{"compound": "interstitial H near the interface of SiO2 on Si(001)", "system": "0.5 Å into the Si from interface 1, bonded to 2 Si at charge +1, bonded to 1 Si at charge -1", "method": "HSE06 hybrid DFT", "remark": "one site in one model; its depth differs with its charge; this method missed its lab check; includes rebonding", "unrelaxed charge transition level (0 → +1, initial-state geometry) with respect to the valence band top of Si [eV]": 0.05, "reorganization energy in the final charge state, q = 0 → +1 [eV]": 0.74, "mass-weighted atomic displacement on charge capture or emission, ΔQ (+1/0) [amu^½ Å]": 8.4}